rev-vdW-DF2//r2SCAN+rVV10 run on reconstructed, initially clean β-Si3N4(0001) surface with 2.7 adsorbed H atoms per nm², in-plane supercell area: 1.50 nm2 finished: E_vac(modified) − E_vac(unmodified), each relative to the potential deep in the slab = -0.66 eV
r2SCAN + one-dimensional multiphonon theory with HSE06 coupling run on low quartz (silica), vacancy on the silicon sublattice neighboring interstitial hydrogen, net spin moment of 1 μB for the 0 charge state and 0 μB for the -1, metastable (not ground-state) structure at 0 and -1 (remark: from an extrapolated curve; other routes probably dominate; such values missed their lab check badly, and real capture can be far faster) finished: direct nonradiative multiphonon hole capture cross section at T = 300 K, initial charge state -1 = 4.7e-16 cm²